Computed values

Formula & Case & Method & Remark & Result \\
\hline
amorphous In-Ga oxide (In:Ga = 1:1) & Ga atom (neighbours O at 1.84, 1.85, 1.86 and 1.91 Å; nearest metal In at 2.92 Å; 3.78 Å from the defect) at an O vacancy holding one H (charge 0; as H on metal; the missing O was bonded to 1 In and 2 Ga; nearest metals Ga at 2.0 Å, Ga at 2.3 Å, In at 2.4 Å, In at 2.7 Å and In at 3.5 Å) & DFT-r2SCAN & not checked against measurements; a learned potential made the glass; this method's Ga and In couplings were 30 to 70% too small in two measured radicals; the isotropic part lacks core polarization; this form is never the stable one in HSE06 & Ga-69 isotropic HFCC 84.5 MHz; smallest-magnitude principal value of the ⁶⁹Ga hyperfine tensor 79.7 MHz; intermediate-magnitude principal value of the ⁶⁹Ga hyperfine tensor 80.0 MHz; largest-magnitude principal value of the ⁶⁹Ga hyperfine tensor 93.6 MHz \\
amorphous mixed oxide of indium, gallium and zinc in the atomic proportions 3:1:2 & O atom (bonded to 2 In and 2 Zn; 3.07 Å from the defect) at an O vacancy holding two H (charge +2; as one H on metal and a hydroxyl; the missing O was bonded to 1 In and 2 Zn; nearest metals Zn at 1.9 Å, Zn at 2.0 Å, In at 2.1 Å, In at 3.3 Å and Ga at 3.4 Å) & LAK on r²SCAN geometries & such values missed their lab check; a learned potential made the glass & ¹⁷O NMR quadrupolar coupling parameter C_Q 2.66 MHz \\
gallium zinc oxide (amorphous, 2 Ga per 1 Zn) & Ga atom (bonded to 4 O and 1 H; to 4 O without the defect; 2.10 Å from the defect) at an O vacancy with one H 2.0 Å away (charge -1; as H on metal; the missing O was bonded to 2 Ga and 2 Zn; the metals nearest to the vacant site are Ga at 1.5 Å, Zn at 1.6 Å, Ga at 2.0 Å, Zn at 2.7 Å and Zn at 2.8 Å) & DFT-r2SCAN & such values missed their lab check; a learned potential made the glass; metals trap two of the electrons & gallium-71 quadrupolar coupling C_Q 13.9 MHz; asymmetry η$_Q$ of the quadrupole coupling tensor 0.26 \\
diamond (C) & Pd at a substitutional site, charge -1, spin 3/2, about Td symmetry, nucleus: C with 4 C at 1.54 to 1.56 Å, 2.96 Å from the atom with the most spin, mean of 12 alike & r²SCAN on HSE06 geometries & in a test radical the isotropic part was over 25% off the all-electron value & A$_{iso}$(¹³C) 4.97 MHz; anisotropic ¹³C HFC A$_{aniso}$ (A∥ = A$_{iso}$ + 2A_aniso) -0.40 MHz \\